Formula; Symmetry; System; Method; Remark; Result
RuP; Pnma; (011) surface; RPBE; on (011), C nearest to Ru, O to P; barrier to splitting gaseous CO2 in RPBE 1.441 eV
Rh₂ScTl; Fm-3m, #225; -; r²SCAN; -; "density 11.27 g/cm³; energy above competing phases -42 meV/atom; cohesive energy 4.89 eV/atom; states at Fermi level 0.18 per eV per atom"
Mg3RhSn; Cmcm; (100) surface; r²SCAN; -; surface energy 1.01 J/m²
ScGa3(NO2)4(NO3)16; I-4; (001) surface; r2SCAN+rVV10; -; surface energy 0.21 J/m²